Computed values

formula & case & method & remark & result \\
\hline
interstitial oxygen in low-density amorphous InGaZnO$_4$ (5.53 g/cm³) & peroxide dumbbell when relaxed at charge 0, O–In bonds of 2.29/2.29 Å at one end and 2.12/2.22/2.31 Å at the other & HSE06 hybrid DFT & a learned potential made the glass; not checked against measurements, and a related check on crystals missed; one site in one model & ε(0/-2) − E$_v$ 1.15 eV \\
amorphous SiO$_2$ after drying, with exposed, strained Si and a free OH coverage of 1.4 per nm² & reaction Mo(CO)6 → MoC6O6* (in which the surface's Si-O bond parts), lateral cell area: 1.45 nm² & r2SCAN+rVV10 & one patch of a glass that a learned potential made; the slab has a lower form & d$_{TS}$(O–Si) of the bond formed in the reaction 1.90 angstrom; d$_{TS}$(C–O) of the bond formed in the reaction 1.83 angstrom; d$_{TS}$(Si–O) of the bond cleaved in the reaction 1.88 angstrom; lower bound for the imaginary normal-mode frequency of the first-order saddle point 315 cm⁻¹ \\
Si(001)-(2×1) with no spectator adsorbates around the reaction site & reaction In(CH3)2* → InCH3* + CH3* (decomposition of an adsorbed fragment; the group's CH3 moves to a surface Si atom that is three or more bonds from its site, and its In atom bonds to a surface Si atom that is two bonds from its site) at the two atoms of one dimer (Si-In(CH3)2 and Si-CH3), 2.36 nm² slab cell & HSE06-D3(BJ)//r2SCAN+rVV10 & not checked against measurements; the path was followed in a higher electronic state; the surface rearranged as it relaxed & E$_{rxn}$ -1.43 eV \\
COH(ads) → CO(ads) + H(ads) on the Ir(211) surface & - & harmonic transition-state theory on RPBE//rev-vdW-DF2 & - & log₁₀ of the forward rate constant k$_f$ (s⁻¹) at 200 °C 8.1; log₁₀ of the forward rate constant k$_f$ (s⁻¹) at 300 °C 8.9; log₁₀ of the forward rate constant k$_f$ (s⁻¹) at 400 °C 9.5; lg(k$_{rev}$/s⁻¹) at 300 °C, site-normalised, unit coverages -3.8 \\
a-HfO$_2$ (6.7 OH/nm²) & reaction Hf(NEtMe)4 → HfC12H32N4(H)* (in which the surface's O-H bond parts, with what it took from the surface in brackets; Hf(NEtMe)4 = tetrakis(ethylmethylamido)hafnium) at a full inhibitor layer of bis(dimethylamino)dimethylsilane (bound by SiMe2(NMe2)2 + H* → SiC4H12N* + C2H7N; 1.7 per nm²), lateral cell area: 1.19 nm² & optB88-vdW//r2SCAN+rVV10 & not checked against measurements; a product has no bond to the surface, and might desorb; one patch of a glass that a learned potential made & reaction energy with the products still adsorbed, referenced to the separated reactants -1.10 eV \\
atomic O adsorbed on bare Ni(111) & coverage 1.20 per nm² & rev-vdW-DF2 & the same calculation in r2SCAN+rVV10 missed its lab check & adsorption energy, negative when adsorption is favourable -5.56 eV; ΔE$_{ads}$ relative to ½ O$_2$(g) -2.48 eV \\
clean Ru(0001) & N atom (in C2H6N; bonded to 2 C, and to 2 Ru of the surface) of reacted Ta(NMe2)5 (split into C8H24N4Ta (on Ru) and C2H6N (on Ru)), adsorbate coverage of 0.99 per nm² & RPBE ΔSCF on r2SCAN+rVV10 geometries & its lab check passed, but had no case like this; other products may be lower & N 1s binding energy (referenced to the Fermi level, calibrated to one measured line) 398.57 eV \\